| crystal | system | method | remark | result |
|---|---|---|---|---|
| clean (0001) surface of ruthenium | tricarbonyl(trimethylenemethane)ruthenium adsorbed on a full inhibitor layer of benzaldehyde (bound by benzaldehyde → C7H5O* + ½ H2; 2.5 per nm²), less one molecule per cell,, lateral cell area 1.57 nm², under 10 Pa of gas | transition-state theory on optB88-vdW//r2SCAN+rVV10 | not checked against measurements; it binds more strongly between the inhibitors; with estimated vibrations | log10 of the equilibrium fractional coverage by the intact molecule, ignoring reactions (250 °C) -6.1 |
| β-Si3N4(0001) with 6.0 OH and 6.0 NH per nm², carrying the product of Ru(dmbd)(CO)3 → Ru(dmbd)(CO)2* + CO | reaction Ru(dmbd)(CO)2* + H2 → RuH(CO)2(dmbd·H)*, lateral cell area 1.50 nm², under 10 Pa of gas | transition-state theory on HSE06-D3(BJ)//r2SCAN+rVV10 | not checked against measurements; a lower path may exist; the product can fall back, so it assumes a further step that takes 1 s; the saddle may be that of another motion; the slab has a lower form | log10 of the net rate per site in s⁻¹, ignoring competing reactions (150 °C) -4.6; log10 of the net rate per site in s⁻¹, ignoring competing reactions (250 °C) -5.6; log10 of the net rate per site in s⁻¹, ignoring competing reactions (350 °C) -6.4; log10 of the net rate per site in s⁻¹, ignoring competing reactions (450 °C) -7.0 |
| gas-phase reaction YF2 → YF + F | - | a collision-limit estimate on r2SCAN-D4//PBE0-D3(BJ) | not checked against measurements | log10 of an upper bound on the high-pressure rate constant in s⁻¹ (200 °C) -54.9; log10 of an upper bound on the high-pressure rate constant in s⁻¹ (300 °C) -42.7; log10 of an upper bound on the high-pressure rate constant in s⁻¹ (400 °C) -34.1 |
| a-InGaZnO4 (cooling rate 270 K/ps) | O atom (bonded to 1 In, 1 Ga and 1 Zn; 3.51 Å from the defect) at interstitial H (charge +1; as a hydroxyl; nearest metals In at 2.6 Å, In at 2.7 Å, In at 2.8 Å, Ga at 2.8 Å and Zn at 2.9 Å) | DFT (r2SCAN) | not checked against measurements; a learned potential made the glass; includes a lasting rearrangement of the glass; without the cell's charged background, about 0.2 eV higher per unit of positive charge; with the core hole its sign may differ | initial-state O 1s binding-energy shift (relative to its element's mean in the defect-free film) -0.39 eV; initial-state O 1s binding-energy shift (relative to the same atom without the defect) 0.28 eV |
| splitting of chemisorbed CH3CCH into adsorbed CH3CC and a hydrogen adatom on Al-terminated RuAl(100) | - | harmonic transition-state theory on optB88-vdW//rev-vdW-DF2 | the same calculation in rev-vdW-DF2 missed its lab check on barriers | log10 of the backward rate constant in s⁻¹ (300 °C, per site at unit coverages) 7.9; log10 of the reaction probability per collision from the gas (300 °C) 0.0 |
| SiF3N(CH3)2* → SiF2N(CH3)2* + F* on the Si-terminated tetragonal MoSi2(112) surface | - | harmonic transition-state theory on r2SCAN+rVV10//rev-vdW-DF2 | the same calculation in rev-vdW-DF2 missed its lab check on barriers | log10 of the forward rate constant in s⁻¹ (200 °C) 4.2; log10 of the forward rate constant in s⁻¹ (300 °C) 5.4; log10 of the forward rate constant in s⁻¹ (400 °C) 6.3; log10 of the backward rate constant in s⁻¹ (300 °C, per site at unit coverages) -4.0; log10 of the reaction probability per collision from the gas (300 °C) -4.6 |
| bare W(110) versus 4H-SiC(0001), with one H on each top Si atom | initial uptake of tetrakis(dimethylamido)hafnium after the inhibitor (dimethylamino)trimethylsilane (100 Pa; a layer with a one-molecule gap in each cell wherever it stays), under 10 Pa of precursor | transition-state theory on optB88-vdW//r2SCAN+rVV10 (no better than guessing on published processes) | r2SCAN+rVV10 missed its lab check on sticking probabilities; first steps on ideal surfaces, not a film's selectivity; this approach missed its lab check on selectivity; uptake on H-terminated SiC is rough; uptake on W(110) may be too high | log10 of the uptake rate on W(110) over that on H-terminated SiC (150 °C) 12.3; log10 of the uptake rate on W(110) over that on H-terminated SiC (250 °C) 11.8; log10 of the uptake rate on W(110) over that on H-terminated SiC (350 °C) 11.3 |
| amorphous In-Ga-Zn oxide (In:Ga:Zn = 4:1:1) | O atom (bonded to 3 In and 1 Zn at 1.87 to 2.44 Å), defect-free, quenched sample 1 | LAK on r2SCAN geometries | such values missed their lab check; a learned potential made the glass | quadrupole coupling C_Q of ¹⁷O 2.42 MHz |
| a-SiO2 with an OH site density of 4.1 sites/nm² | reaction O-H* + Ru(acac)3 → O-Ru(acac)2* + Hacac (Ru(acac)3 = tris(acetylacetonato)ruthenium) at a full inhibitor layer of (dimethylamino)trimethylsilane (bound by SiMe3(NMe2) + H* → SiC3H9* + C2H7N; 2.8 per nm²), lateral cell area 1.45 nm², under 10 Pa of gas | transition-state theory on rev-vdW-DF2//r2SCAN+rVV10 | not checked against measurements; crowded by its periodic images; from a constrained structure, not a true saddle; one patch of a glass that a learned potential made; the final products' energy is unknown; the slab has a lower form; with estimated vibrations | log10 of the net rate per site in s⁻¹, ignoring competing reactions (150 °C) -44.7; log10 of the net rate per site in s⁻¹, ignoring competing reactions (250 °C) -37.1; log10 of the net rate per site in s⁻¹, ignoring competing reactions (350 °C) -32.0 |
| Sr-substituted polar orthorhombic ZrO2 with Sr on 3.12% of cation sites and 1.56% of the O sites vacant to compensate it | -3% biaxially strained (001) film, disorder represented by a single Zr31SrO63 SQS, concerted polarization flip along the tetragonal pathway | HSE06 on r2SCAN+rVV10 geometries | not checked against measurements | switching barrier 36.9 meV per formula unit |
| otherwise H-terminated Si(001)-(2×1) | reaction PH3(g) → PH2* + H* (dissociative adsorption) at the two atoms of one dimer (bare Ge and bare Ge), 2.36 nm² supercell | transition-state theory on r2SCAN+rVV10 | this method missed its lab check on barriers | log10 of the rate of crossing the barrier in s⁻¹ (from the gas at 1 Torr, per free site, 400 °C) 3.8; log10 of the rate of crossing the barrier in s⁻¹ (from the gas at 1 Torr, per free site, 600 °C) 3.5; log10 of the rate of crossing the barrier in s⁻¹ (from the gas at 1 Torr, per free site, 800 °C) 3.4; log10 of the rate of crossing the barrier in s⁻¹ (from the gas at 1 Torr, per free site, 1000 °C) 3.3; log10 of the rate constant of crossing the barrier in s⁻¹ (from the adsorbed state, 400 °C) 7.3; log10 of the rate constant of crossing the barrier in s⁻¹ (from the adsorbed state, 600 °C) 8.4 |
| tetragonal (P42/nmc) Hf0.5Zr0.5O2 with Gd on 12.5% of the cation sites and compensating vacancies on 3.12% of the O sites | stress-free, one quasi-random Hf14Zr14Gd4O62 cell | r2SCAN+rVV10 | the tetragonal cell is distorted, and is tetragonal only on average; nearer to cubic than to tetragonal | density 8.279 g/cm³; effective polar phonon frequency 253 cm-1 |